Calculated properties

SevenNet-l3i5 (machine-learned potential) gives ZrSiC2 [R3m, #160] a stiffness matrix element C44 of 27.21 GPa, a Voigt-Reuss-Hill Poisson ratio ν_VRH of 0.348, a longitudinal acoustic velocity (polycrystalline average) of 7.148 km s⁻¹, a transverse sound velocity v_t of the polycrystalline aggregate of 3.449 km s⁻¹ and an elastic Debye temperature θ_D of 480.0 K.

HSE06@PBE gives a Ga2AlP3(11-20) slab [P3m1, #156] (5.8 Å thick) a calculated minimum vertical band gap of 1.406 eV.

PBE gives a FeTeS(010) slab [Pmn2_1, #31] (4.9 Å thick) (remark: doubtful) an average distance from each atom to its closest neighbor of 2.197 Å, an extent of the slab's atomic coordinates along the surface normal of 6.091 Å and a shortest interatomic contact of 2.103 Å.

PBE+U predicts that Cd_{Y} in wakefieldite (yttrium vanadate) (doped with 25% cadmium) (remark: doubtful) has a M_tot per cell of 0.995 Bohr magnetons.

HSE06@PBE gives Cs3As5O9 [P31m, #157] a calculated largest energy gap near the Fermi level of 4.321 eV and a calculated energy gap between occupied and unoccupied states of 4.321 eV.

PBE predicts that Ga6P5As [C2, #5] has a formation enthalpy of -0.41 eV per atom.

r2SCAN predicts that a calcium bromide chloride(110) slab [P2/m, #10] (14.2 Å thick) has a γ_surf of 0.32 J/m².

r2SCAN predicts that a PbZnS2(11-20) slab [R3m, #160] (5.8 Å thick) has a γ_surf of 0.36 J/m².

PBEsol predicts that In2CTe [R3m] has a formation enthalpy of 0.50 eV per atom.

PBE predicts that a PtCu(11-20) slab [P-6m2, #187] (5.5 Å thick) has a γ_surf of 1.80 J/m².

PBEsol predicts that a neutral H vacancy (next to 2 In) in BiInH6 [P4/mmm] (32-atom cell) has an average displacement of first-nearest-neighbor atoms away from the defect site of 0.236 Å and a maximum change in position of a host atom of 0.236 Å.

PET-OMat-S (machine-learned potential) predicts that Bi4InGaSb2Te12 [Pm, #6] (remark: doubtful: it includes the strain energy of another functional's geometry) has an excess enthalpy over a mechanical mixture of Cm Bi2InSbTe6 and Cm Bi2GaSbTe6 of 13.59 meV atom⁻¹.

HSE06@PBE gives the (001) surface of diamond cubic Si [Fd-3m] (12.2 Å film, hydrogen-capped) an E_vac − E_CBM of 3.59 eV.

PW91 gives the (100) surface of In6Al [C2/m] (17.5 Å film) (remark: doubtful: it includes the strain energy of another functional's geometry) a γ_surf of 0.32 J/m².

HSE06@PBE gives a freestanding sheet of 1T-stannic selenide [P-3m1, #164] (2L) an E_vac − E_CBM of 5.12 eV. Measurements on SnSe2 (P-3m1) find an electron affinity of 5.18 eV (n-type).

PET-OMat-S+D3(BJ) (machine-learned potential) predicts that a neutral Se vacancy (site 2 of 7) in W3MoSSe7 [P3m1] (36-atom cell, from the pure elements) has a defect formation enthalpy ΔH_f of 3.35 eV.